Calculated properties

formula & space group & system & functional & work function [eV] \\
\hline
Nb$_{2}$B$_{3}$ (101) & Cmcm & - & DFT (r2SCAN) & 4.22 \\
Fe5Ir3 & Cmmm & (221) surface & DFT (r2SCAN) & 4.94 \\
beta-MoB & Cmcm & (150) surface & r²SCAN+rVV10 & 4.72 \\
Nb$_{3}$O (10$\bar{1}$4) & R$\bar{3}$c & - & DFT (r2SCAN) & 3.63 \\
Zr$_{4}$Co$_{2}$In$_{5}$ (100) & P2/m & without spin polarization & DFT (PBEsol) & 4.46 \\
LaAgAl$_{2}$ (100) & Cmcm & - & DFT (r2SCAN) & 3.37 \\
WB4 & P63/mmc & (10-11) surface & DFT (r2SCAN) & 5.11 \\
Fe$_{6}$Ga (10$\bar{1}$4) & R$\bar{3}$m & - & DFT (r2SCAN) & 4.11 \\